Compound, Symmetry, System, Method, Remark, Result
elementary step Mo(PF3)5* → Mo(PF3)4* + PF3* over Mo/Si-terminated MoSi2(110) (tetragonal phase), -, -, optB88-vdW//rev-vdW-DF2, this method puts whole depositions too far uphill, reaction energy (each species adsorbed separately) -1.95 eV
Nb (niobium), Im-3m, Cr in solid solution, PBEsol on r2SCAN geometries, the same calculation in r2SCAN missed its lab check, "equilibrium activation energy of diffusion as an interstitial, from its most stable site 2.70 eV"
V, Im-3m, "Cl trapped at a vacancy, Cl next to 10 V, including the vacancy's formation, Cl taken from Cl2 gas", r2SCAN+rVV10 on rescaled r2SCAN geometries, "not checked against measurements; run without spin, though r2SCAN would give the crystal moments", solution energy (without zero-point energy) 0.79 eV; solution energy (with zero-point energy from r2SCAN) 0.80 eV
step N2H4* → NH2NH* + H* on hfac-precovered Rh(111) (1.3 hfac/nm²), -, "1.57 nm² cell, hfac: hexafluoroacetylacetonate", harmonic transition-state theory on r2SCAN+rVV10//rev-vdW-DF2, the same calculation in rev-vdW-DF2 missed its lab check on clean surfaces' barriers; any barrier to entering the layer is left out; the slab's lower magnetic state isn't used, "log10 of the reaction probability per collision from the gas (300 °C, if the layer doesn't block it) 0.0"
SiCl3I adsorbed on CoSi2(110) exposing both Co and Si atoms, -, -, detailed balance with unit sticking on rev-vdW-DF2, this method missed its lab check on binding energies, log10 of the desorption rate constant in s⁻¹ (200 °C) 9.8; log10 of the desorption rate constant in s⁻¹ (300 °C) 10.9; log10 of the desorption rate constant in s⁻¹ (400 °C) 11.7
a-Ga2O3, -, "Ga atom (bonded to 5 O at 1.88 to 2.02 Å), defect-free quenched configuration #8", r²SCAN, "such values missed their lab check; a learned potential made the glass; the sign means little, as η is near 1", quadrupole coupling C_Q of ⁷¹Ga 12.5 MHz; field-gradient asymmetry η 0.97
monoclinic hafnium oxide, -, "Sr-vacancy pair (Sr_Hf–V_O), 3-fold Hf-coordinated O site, mean distance 2.08 Å, total magnetic moment 0 μB for q = 0 and 1 μB for q = -1", HISS, such values missed their lab check, "relaxation energy (charge 0, from the geometry of charge -1) 1.41 eV; Huang Rhys factor (charge 0, from the geometry of charge -1) 45; effective phonon energy (charge 0, along the 0/-1 configuration coordinate) 27 meV; relaxation energy (charge -1, from the geometry of charge 0) 1.46 eV; Huang Rhys factor (charge -1, from the geometry of charge 0) 43; effective phonon energy (charge -1, along the 0/-1 configuration coordinate) 29 meV"
amorphous gallium zinc oxide with an atomic Ga:Zn ratio of 1:2, -, "O atom (bonded to 4 Zn; 2.64 Å from the defect) at an O vacancy with one H 2.6 Å away (charge -1; as H on metal; the missing O was bonded to 4 Zn; the metals nearest to the vacant site are Zn at 1.5 Å, Zn at 1.6 Å, Zn at 1.8 Å, Zn at 2.1 Å and Zn at 3.5 Å)", r²SCAN, "such values missed their lab check; a learned potential made the glass; metals trap two of the electrons, and in HSE06 such forms are almost never as stable as charge +1", quadrupole coupling C_Q of ¹⁷O -3.44 MHz; field-gradient asymmetry η 0.48
amorphous gallium zinc oxide with an atomic Ga:Zn ratio of 2:1, -, "O atom (bonded to 2 Ga and 1 Zn; 3.44 Å from the defect) at an O vacancy (charge +2; the missing O was bonded to 2 Ga and 1 Zn; nearest metals Zn at 2.4 Å, Ga at 2.5 Å, Ga at 2.8 Å, Ga at 2.9 Å and Zn at 3.3 Å)", r²SCAN, such values missed their lab check; a learned potential made the glass, quadrupole coupling C_Q of ¹⁷O -3.94 MHz; field-gradient asymmetry η 0.66
α-beryllium oxide, -, "N interstitial (N_i), -1 charge state, 1 × 10²⁰ defects per cm³, excluding scattering by free carriers, isotropic average", r2SCAN + T-matrix and Boltzmann transport, this method missed its lab check on dopants that give free carriers; the defect's scattering is probably a little low, lattice thermal conductivity at 300 K (free paths limited by boundaries to 20 nm) 40.6 W/(m K); lattice thermal conductivity at 300 K (free paths limited by boundaries to 100 nm) 80.6 W/(m K); lattice thermal conductivity at 300 K (free paths limited by boundaries to 1000 nm) 123 W/(m K)
the aqueous cleavage of the Al-N bond of AlCl2(H2O)-NHAl(OH)2(H2O) (a cluster model of AlN) by HCl, -, "3 further explicit waters, etchant at 1 mol/L, its parts already together, a path on which the metal first binds the new group", ωB97M-V/C-PCM//B3LYP-D4, "this method missed its lab check; a structure keeps a stray imaginary mode; includes the metal's uptake of water; the metal may hold too few waters; forms with a further bridge, which can be much lower, were left out", Gibbs energy of the reactant complex relative to the separated reactants (25 °C) -49.9 kJ/mol
"breaking of the Si-O bond in a cluster model of SiO2, Si(OSiH3)F2-OSiH3, on reaction with H3PO4 in the aqueous phase", -, "with 3 extra explicit water molecules and 1 M etchant, via an associative route", PBE0-D3(BJ)/SMD//B3LYP-D4, this method missed its lab check, "Gibbs energy of the first intermediate relative to the separated reactants (adduct, 25 °C) 27.5 kJ/mol; Gibbs energy of the second transition state relative to the separated reactants (H transfer, 25 °C) 47.4 kJ/mol; Gibbs energy of the second intermediate relative to the separated reactants (adduct, 25 °C) 49.8 kJ/mol; Gibbs energy of the third intermediate relative to the separated reactants (adduct, 25 °C) 54.8 kJ/mol"
NbOI2-structured monolayer NbOF2, -, optimized after seeding polar displacements, r²SCAN, not checked against measurements; another form is lower than the polar one, lattice constant along the metal-oxygen chain axis 3.850 Å; lattice constant along the halogen-bridged axis 5.946 Å; thickness between its outer atomic planes 3.15 Å; metal dimerization (long minus short metal-metal distance across the halogen bridges) 0.557 Å; in-plane 2D polarization 133 pC/m; effective charge of a metal atom over its polar displacement 9.9 e
diamond-cubic Ge, Fd-3m, "W on Ge's site, net spin 2 μB at charge 0 and 1 μB at charge -1", r2SCAN + one-dimensional multiphonon theory with HSE06 coupling, "the spin is unsure; one charge would lose its carrier to a band; other routes probably dominate; such values missed their lab check badly, and real capture can be far faster", direct multiphonon capture cross-section at 300 K (electron capture at charge 0) 3.2e-22 cm²
reaction [TeF(OH)3(H2O)](aq) ⇌ [TeOF(OH)2]⁻(aq) + H2O + H⁺(aq), -, -, DLPNO-CCSD(T)/CBS//B3LYP-D4 plus ωB97M-V/SMD solvation with no outer waters and a literature proton hydration energy, the same calculation in ωB97M-V/SMD missed its lab check; the method's mean absolute error on like measurements is 4.4 log units, pKa at 25 °C 5.3
(110)-oriented tungsten with 7.1 × 10¹⁴ oxygen atoms/cm² added to its bare surface, -, "recoil ejection of W from the surface, W kicked along the outward surface normal with 14.09 eV, bonded by 10 W-W and 2 W-O bonds, 1.15 Å beneath the topmost atom, 0.85 nm² supercell, T = 0 K, single trajectory", r2SCAN molecular dynamics, -, rise of the W (at 140.06 fs) 3.53 Å; rise of the W (at 182.01 fs) 4.02 Å; rise of the W (at 232.31 fs) 4.52 Å; rise of the W (at 286.3 fs) 5.01 Å
"Ru(10-10) surface carrying 4.4 adsorbed fluorine atoms per nm², with no termination before adsorption", -, surface unit cell of 0.92 nm², r2SCAN+rVV10, its electronic state is in doubt; r2SCAN+rVV10's magnetism here may be an artefact; this method missed its lab check on level shifts, work function 6.07 eV; change in work function from the unmodified surface 1.21 eV
reaction AlCpCl2* → AlCpCl* + Cl* on Al-terminated D023-ZrAl3(110), -, -, optB88-vdW//rev-vdW-DF2, this method puts whole depositions too far uphill, reaction energy (each species adsorbed separately) 0.01 eV
decomposition of surface-bound SiH(CH3)3 to surface-bound Si(CH3)3 and H on Mo(110) with 10.7 coadsorbed F atoms per nm², -, 1.12 nm² surface supercell, r2SCAN+rVV10//rev-vdW-DF2, "the same calculation in rev-vdW-DF2 missed its lab check on clean surfaces' barriers; the layer rearranges into a higher form than its reference, and a lower one may exist; the layer has a lower arrangement that the search missed", activation barrier from the adsorbed reactant 0.14 eV
rutile SnO2, P42/mnm, "Be on Sn's site, charge -2, Be relaxed off the site, no free-carrier scattering, 1e20 defects/cm³, averaged over directions", PBEsol (partly with r2SCAN force constants) + T-matrix and Boltzmann transport, the same calculation in r2SCAN missed its lab check on dopants that give free carriers, lattice thermal conductivity at 300 K (with only the defect's mass change) 32.7 W/(m K)
"TiO2-terminated tetragonal SrTiO3(001), initially clean, with 14.9 HCl nm⁻² adsorbed", -, surface unit cell of 1.21 nm², r2SCAN+rVV10, "a rebuilt layer, which a real surface needn't reach", mean Bader charge before the modification (lifted surface Sr bonded to 1 Cl of the added atoms) 1.62 e; mean Bader charge after the modification (lifted surface Sr bonded to 1 Cl of the added atoms) 1.71 e; mean length of the intact back bonds to O before the modification (lifted surface Sr bonded to 1 Cl of the added atoms) 2.681 Å; mean length of the intact back bonds to O after the modification (lifted surface Sr bonded to 1 Cl of the added atoms) 2.642 Å
"nitrogen dangling bond with two Ga neighbours and one Al neighbour plus an added F atom, near the interface of Si3N4 grown on the polar faces of Al0.25Ga0.75N", -, "1.1 Å deep in Al0.25Ga0.75N, interface 2, N-face (000-1) Al0.25Ga0.75N/Si3N4", HSE06, one site in one model, "net spin moment (charge state +1) 1 μB; length of the F atom's shortest bond, to N (charge state +1) 1.436 Å; intrinsic atomic orbital (IAO) charge of the F atom (charge state +1) -0.22 e; largest Hirshfeld spin of one atom, on N (charge state +1) 0.53 μB"
CaF2, Fm-3m, Br on F's site, r²SCAN, this charge state isn't settled, "distance from the Br atom to its nearest neighbour, F (charge +4) 1.92 Å; displacement of the Br atom from the lattice site (charge +4) 0.01 Å"
the reaction SiH3CH3* → CH3* + SiH3* on Si-terminated NiSi2(111) precovered with 5.2 CH3 per nm², -, 1.15 nm² cell, optB88-vdW//rev-vdW-DF2, not checked against measurements, reaction energy (each species adsorbed separately) -0.34 eV
amorphous In-Zn oxide (In:Zn = 1:3), -, "O atom (bonded to 4 Zn at 1.92 to 2.16 Å), defect-free, quenched sample 5", HSE06 on r2SCAN geometries, such values missed their lab check; a learned potential made the glass, quadrupole coupling C_Q of ¹⁷O -2.87 MHz
amorphous oxide with a metal composition of In:Ga:Zn = 1:4:1, -, "Ga atom (neighbours O at 1.82, 1.86, 1.89 and 1.94 Å; nearest metal In at 3.01 Å; 1.73 Å from the defect) at an O vacancy (charge +2; the missing O was bonded to 3 Ga; nearest metals Ga at 1.7 Å, Ga at 2.3 Å, Ga at 2.3 Å, Ga at 3.4 Å and Ga at 3.6 Å)", r²SCAN, such values missed their lab check; a learned potential made the glass, quadrupole coupling C_Q of ⁷¹Ga 24.4 MHz; field-gradient asymmetry η 0.69
formerly bare NbN(100) after exchanging 2.6 N per nm² for Cl at 3 Cl per N, -, "reaction N(surface) + 3 HCl(g) → 3 Cl(surface) + NH3(g), surface unit cell of 0.78 nm²", r2SCAN+rVV10, not checked against measurements, mean reaction energy (from zero up to this coverage) -3.63 eV; mean reaction energy (from 1.3 per nm² up to this coverage) -3.25 eV
Pt on Si's site with added H near the interface of Si4O5N2 on Si(001), -, 3.4 Å into the Si from interface 1, HSE06, one site in one model; not checked against measurements, binding energy (positive if bound) relative to a free H atom (charge +1 before and after) 2.48 eV; binding energy (positive if bound) relative to a free H atom (charge 0 before and after) 2.27 eV; binding energy (positive if bound) relative to a free H atom (charge -1 before and after) 2.53 eV; binding energy (positive if bound) relative to a free H atom (charge -2 before and after) 2.46 eV; binding energy (positive if bound) relative to a free H atom (Fermi level at the VBM of Si) 2.48 eV; binding energy (positive if bound) relative to a free H atom (Fermi level at mid-gap of Si) 2.27 eV
beta-silicon nitride, P6_3/m, "Hf-O pair (Hf_Si–O_i), charge -1, spin 1/2, about C1 symmetry, nucleus: O with 1 Si at 1.79 Å, 1 Hf at 2.04 Å and 1 N at 2.06 Å, part of the defect and with the most spin", HSE06, this charge is never the stable one, isotropic ¹⁷O hyperfine coupling a -39.2 MHz; axial ¹⁷O hyperfine coupling b (A∥ = a + 2b) -81.0 MHz; quadrupole coupling eQVzz/h of ¹⁷O -6.18 MHz; field-gradient asymmetry η 0.47; net spin on the atom (in its Voronoi cell) 0.489 electrons; net s spin on the atom (in its PAW sphere) 0.008 electrons
wurtzite GaN, P63mc, "B on Ga's site next to Mn on Ga's site, charge +1, C1 symmetry, local vibrational mode: the 2nd highest of 10", PBEsol at r2SCAN's lattice, may lie within the host's longitudinal optical band, harmonic wavenumber 742 cm-1
"hydroxylated α-cristobalite SiO2(101) (single silanols, 4.9 OH/nm²)", -, "band of the O-H stretch of hydrogen-bonded OH bonded to Si (the higher in wavenumber of 2 such; one mode per cell) at the reacting site after the step O-Ru(EtCp)* + N2H4 → O-Ru(NHNH2)* + EtCpH (earlier: Ru(EtCp)(dmpd) binds at O-H and loses dmpd as Hdmpd; dmpd = 2,4-dimethylpentadienyl), 1.6 nm² supercell", rev-vdW-DF2, the product may have lower forms, mean length of the stretching bonds 0.991 Å
the aqueous cleavage of the Si-O bond of Si(OH)3-OGa(OH)2(H2O) (a cluster model of a silicate of Ga) by HF, -, "3 further explicit waters, etchant at 1 mol/L, associative path", PBE0-D3(BJ)/SMD//B3LYP-D4, "this method missed its lab check; includes the metal's uptake of water; the metal may hold too few waters; forms with a further bridge, which can be much lower, were left out", Gibbs energy of the product complex relative to the separated reactants (25 °C) -11.3 kJ/mol